Simulation summary

C50H48N6S2 (P-1)
functional: r²SCAN+D3(BJ)
remark: doubtful: the cell isn't fully relaxed
hole mass (harmonic mean over directions): 2.256 m_e
shear modulus (Hill average): 3.68 GPa
Young's modulus (Hill average): 9.75 GPa
Poisson's ratio (Hill average): 0.323

cubic perovskite KNbO3, at a pressure of 12 GPa
functional: MVS
remark: doubtful
hole mass (harmonic mean over directions): 1.386 m_e

As2Ba3BiNa3 (P-62m), at a pressure of 4.5 GPa
functional: r2SCAN
hole mass (harmonic mean over directions): 0.290 m_e

La3Lu2O9Y (P3m1)
functional: r2SCAN
remark: doubtful
hole mass (harmonic mean over directions): 3.884 m_e

keatite (O2Si), uniaxial strain ε = -1.5% along [001]
functional: PBEsol
remark: doubtful
hole mass (harmonic mean over directions): 3.439 m_e

SrYLuF8 (C2/m)
functional: r2SCAN
remark: doubtful
hole mass (harmonic mean over directions): 7.079 m_e

ordered Ba0.2Ca0.8Te0.6Se0.4 (Cm), +1.2% equibiaxial strain in (010)
functional: r2SCAN
hole mass (harmonic mean over directions): 0.415 m_e
energy relative to the unstrained cell: 2.274 meV/atom
mean in-plane stress, positive in tension: 0.933 GPa

C8H8OS2 (P-1), +0.5% biaxial strain in the (001) plane
functional: r²SCAN+D3(BJ)-ATM
hole mass (harmonic mean over directions): 4.438 m_e
energy relative to the unstrained cell: 0.008 meV/atom
mean in-plane stress, positive in tension: 0.161 GPa

IrSbSe (P21/c)
functional: r2SCAN
hole mass (harmonic mean over directions): 0.331 m_e

Ga2Se3 (P61), +1% equibiaxial strain in (10-10)
functional: r2SCAN
hole mass (harmonic mean over directions): 0.637 m_e
energy relative to the unstrained cell: 1.123 meV/atom
mean in-plane stress, positive in tension: 0.813 GPa

CdMnSe2 (Cm)
functional: PBEsol
remark: doubtful
hole mass (harmonic mean over directions): 0.403 m_e

F5KPb2 (I4/mmm)
functional: LDA
hole mass (harmonic mean over directions): 1.289 m_e

Cd5MgS3Te3 (Cm)
functional: r2SCAN
hole mass (harmonic mean over directions): 0.363 m_e

C4H8N10O8 (P-1), at a pressure of 4.5 GPa
functional: LDA
hole mass (harmonic mean over directions): 2.352 m_e

CuNa5O2Te (P4/mmm), shear strain of +2.4% between the [100] and [001] directions
functional: mBJ
hole mass (harmonic mean over directions): 3.081 m_e

CsLaO6Si2 (P4/mmm)
functional: PBEsol
remark: doubtful
hole mass (harmonic mean over directions): 0.902 m_e